Simulation summary

[r2SCAN on r2SCAN+rVV10 geometries] hydroxylated m-HfO2(-111) with terminal and bridging OH coverages of 2.3 and 2.3 nm⁻², O atom (in C3H8AlO2; bonded to H and Al) of the adsorbed product of the step O-AlMe(OiPr)* + H2O → O-Al(OH)(OiPr)* + CH4 (earlier: AlMe2(OiPr) monomer binds at O-H and loses Me as CH4), coverage = 0.76/nm2 (remark: the product may have lower forms): atoms-in-molecules (AIM) charge on O in the ground state = -1.47 e, net Bader charge of the core-ionized oxygen atom, core-hole charge included = -0.81 e, increase in the adsorbate's Bader electron population with the core hole (an overestimate of the charge transfer) = 0.12